formula & space group & method & K$_0$ [GPa] \\
\hline
ZnAgCa$_2$ & P4/mmm & r²SCAN+rVV10 & 40 \\
Ca$_{12}$SeO$_{11}$F$_{12}$ & P1 & DFT-r2SCAN & 84 \\
AlBeLa$_3$S$_7$ & P6$_3$ & DFT-r2SCAN & 58 \\
PdBiS & P2$_1$3 & DFT-r2SCAN & 91 \\